With transition-state theory on HSE06-D3(BJ)//r²SCAN+rVV10, we obtain for the reaction [C2H3O2]* + Ru(dmbd)(CO)3 → [C2H3O2]Ru(dmbd)(CO)2* + CO (Ru(dmbd)(CO)3 = tricarbonyl(2,3-dimethylbutadiene)ruthenium) at a full inhibitor layer of acetic acid (bound by AcOH + OH* → C2H3O2* + H2O; 3.4 per nm²), less one molecule per cell, on amorphous SiO2 film surface with an areal OH density of 4.1/nm² (A = 1.45 nm², P = 10 Pa) (remark: not checked against measurements; an unconfirmed saddle; one patch of a glass that a learned potential made; the slab has a lower form; with estimated vibrations) a common logarithm of the net per-site reaction rate in s⁻¹ at 150 °C, competition from other reactions ignored of -14.8, a common logarithm of the net per-site reaction rate in s⁻¹ at 250 °C, competition from other reactions ignored of -12.1 and a common logarithm of the net per-site reaction rate in s⁻¹ at 350 °C, competition from other reactions ignored of -10.3.